Computed values

Formula & Space group & Functional & Result \\
\hline
Rb$_{2}$AgSn$_{3}$S$_{8}$ & R3m, No. 160 & r2SCAN+rVV10 & D(E$_{F}$) with spin-orbit interaction 0.14 per eV per atom \\
PuPt$_{2}$In$_{7}$ & I4/mmm, No. 139 & DFT-r2SCAN & D(E$_{F}$) with spin-orbit interaction 0.63 per eV per atom \\
ScHf$_{5}$N$_{4}$ & C2/m, No. 12 & DFT-r2SCAN & D(E$_{F}$) with spin-orbit interaction 0.33 per eV per atom; cohesive energy including spin-orbit coupling 6.91 eV atom⁻¹ \\
Mg2CoIrGe2 & Ibam & DFT-r2SCAN & D(E$_{F}$) with spin-orbit interaction 0.44 per eV per atom \\
Ni2Rh3Pt4 & C2/m & DFT-r2SCAN & D(E$_{F}$) with spin-orbit interaction 1.14 per eV per atom; cohesive energy including spin-orbit coupling 5.11 eV atom⁻¹ \\
Ta$_{2}$MoSi$_{2}$ & P4/mbm, No. 127 & DFT-r2SCAN & D(E$_{F}$) with spin-orbit interaction 0.52 per eV per atom \\
Pd4BiAs & C2/c & DFT-r2SCAN & D(E$_{F}$) with spin-orbit interaction 0.50 per eV per atom \\
TiNbSn$_{4}$ & I4/mcm, No. 140 & DFT-r2SCAN & D(E$_{F}$) with spin-orbit interaction 0.64 per eV per atom \\